Computed values

aminated monoclinic HfO2(001), with 3.8 bridging NH2 and 3.8 bridging OH per nm², surface Hf atom (bonded to 5 O, and to O of the adsorbate; 1.4 Å below the adsorbate-free surface's top heavy atom) beside reacted W(CO)6 (turned into C6H2NO6W (with NH2 from the slab, on Hf)), coverage 0.95 per nm² | r2SCAN+rVV10 (remark: the surface is metastable, as it has a lower form; other products may be lower) | length of the shortest hafnium–oxygen bond 1.95 Å | largest bond length d(Hf–O) 2.16 Å | r(Hf_surf–O_ads) 2.24 Å